DFT results

Q: What does r2SCAN give for Si substituting for Ga in Ba2Pt5Ga4 in Fmmm (1 in 12)?
A: The density of states within about 0.4 eV of the Fermi level is 0.383 states/eV per atom.

Task: estimate the PBEsol result for MnFe2Co3Ni4 in Pmm2 (remark: doubtful).
Answer: density of states within about 0.4 eV of the Fermi level 1.160 states/eV per atom, spin polarisation near the Fermi level -40.30 %, shear modulus (Hill average) 119.3 GPa, Young's modulus (Hill average) 302.8 GPa, largest spin moment on one atom 2.630 μB and energy of mixing from MnFe5Ni4 and MnCo5Ni4 in the Pmmm structure 0.480 meV/atom

Q: What does r2SCAN-L give for O substituting for N (site 1 of 2) in Hf4SiN3 in P63/mmc (1 in 18) (remark: doubtful: the k-mesh, or the interpolation on it, may be too coarse)?
A: The density of states within about 0.4 eV of the Fermi level is 0.374 states/eV per atom.

Task: estimate the HSE03 result for Vac_Ca (q = 0) in Ca2VIr3 in P6_3/mmc (36 atoms/cell).
Answer: density of states within about 0.4 eV of the Fermi level 0.598 states/eV per atom

Task: estimate the HSE06 result for Ni substituting for Co in Mg4Co in C2/c (1 in 6).
Answer: density of states within about 0.4 eV of the Fermi level 0.320 states/eV per atom, spin polarisation near the Fermi level -9.90 %, net spin moment of the cell 7.814 μB and largest spin moment on one atom 1.807 μB

Task: estimate the LDA result for ZrTi3N4 in Cmmm.
Answer: density of states within about 0.4 eV of the Fermi level 0.391 states/eV per atom

Task: estimate the HSE06+D3(BJ) result for HfTe3 (hafnium tritelluride) in P-1.
Answer: density of states within about 0.4 eV of the Fermi level 0.248 states/eV per atom

Task: estimate the HSE06 result for Ga_B in Ba3Pt7B2 in C2/m (site fraction 1/6).
Answer: density of states within about 0.4 eV of the Fermi level 0.224 states/eV per atom

Task: estimate the HSE06 result for Fe4CoNi11 in P4/mmm.
Answer: density of states within about 0.4 eV of the Fermi level 0.208 states/eV per atom, spin polarisation near the Fermi level -13.93 % and largest spin moment on one atom 3.524 μB

Task: estimate the HSE03 result for V_Zn (q = 0) in CaZn4Al2 in I4/mmm (28 atoms/cell).
Answer: density of states within about 0.4 eV of the Fermi level 0.311 states/eV per atom

Task: estimate the TM result for Mg4Ag3Sn in R-3m.
Answer: density of states within about 0.4 eV of the Fermi level 0.282 states/eV per atom

Q: What does LDA give for ScPdGa in Pnma?
A: The density of states within about 0.4 eV of the Fermi level is 0.568 states/eV per atom.

Q: What does vdW-DF-cx give for O_i (q = 0) in Zr2Ti5NiSi8 in Pm (32 atoms/cell)?
A: The density of states within about 0.4 eV of the Fermi level is 0.487 states/eV per atom.

Q: What does r2SCAN+D3(BJ) give for Hf3Ta2S2Se8 in Cm?
A: The density of states within about 0.4 eV of the Fermi level is 0.282 states/eV per atom.

Task: estimate the HSE06 result for Zr2Ti2VC5 in R-3m.
Answer: density of states within about 0.4 eV of the Fermi level 0.182 states/eV per atom

Q: What does PBEsol give for MgHfNiCu in F-43m?
A: The density of states within about 0.4 eV of the Fermi level is 0.655 states/eV per atom.